crystal  symmetry  system  theory  remark  result
Si–Si bond rupture in aqueous medium with HF₂⁻ as the etching species (silicon represented by the cluster Si(SiH₃)F₂–SiH₃)  -  3 added explicit waters, c(etchant) = 1 mol/L, along the associative path  LC-ωPBE-D3(BJ)/SMD//B3LYP-D4  this method missed its lab check; the change with temperature is unreliable  log₁₀(k_TST/s⁻¹) per bond (80 °C, [etchant] = 1 M) -1.3
gas-phase dissociative electron attachment e⁻ + NHiPr → NiPr + H⁻  -  parent molecule: isopropylaminyl radical  r2SCAN-D4//ωB97X-D3(BJ)  not checked against measurements  Eth (thermochemical, 0 K) 2.89 eV
rhombohedral TaLiO₃  R3c  LiNbO₃ prototype, [21̄1̄0] compression, all other stresses zero  r2SCAN meta-GGA  -  elastic strain energy per atom under a compressive strain of 12% 104.5 meV per atom; elastic strain energy per atom under a compressive strain of 14% 139.7 meV per atom; elastic strain energy per atom under a compressive strain of 15.4% 166.2 meV per atom; elastic strain energy per atom under a compressive strain of 16% 177.5 meV per atom; elastic strain energy per atom under a compressive strain of 17% 196.5 meV per atom; elastic strain energy per atom under a compressive strain of 18% 214.6 meV per atom
pre-addition complex of MoO₂Cl₂ with CH₃OH en route to MoO(CH₃O)(OH)Cl₂ in the gas phase  -  S = 0  r2SCAN-D4//ωB97X-D3(BJ)  not checked against measurements  enthalpy change from the free reactants at 298 K -44.4 kJ mol⁻¹
an isolated pair of neutral B and Sr atoms  -  lowest electronic state found, head-on collision, by centre-of-mass energy  scalar-relativistic ωB97M-V  not checked against measurements  closest-approach distance at 1000 eV 0.372 angstrom; closest-approach distance at 3000 eV 0.2243 angstrom
gas-phase insertion pathway from MoCl₅ + SiH₂ to Mo(SiH₂Cl)Cl₄  -  -  ωB97X-D3(BJ)  -  reaction entropy ΔSr (298 K, 1 bar) -161.7 J/(mol K); zero-point energy correction to the reaction enthalpy 17.8 kJ mol⁻¹
gas-phase dissociative ionization e⁻ + Ge(dmamp) → Ge⁺ + dmamp + 2 e⁻  -  dmamp: 1-dimethylamino-2-methyl-2-propoxo  ωB97M-V//ωB97X-D3(BJ)  not checked against measurements  Eth (thermochemical, 0 K) 11.89 eV
clean RuAl(110)  -  surface Ru atom (bonded to 6 Al and 4 Ru, and to C and O of the adsorbate; level with the adsorbate-free surface's top heavy atom) beside intact adsorbed acetone, adsorbed at a surface density of 1.00 × 10¹⁴ per cm²  RPBE ΔSCF on r2SCAN+rVV10 geometries  its lab check passed, but had no case like this; its calibration, in a metal, may not carry over  Ru 3d5/2 core-level binding energy relative to EF (calibrated against one experimental peak) 279.18 eV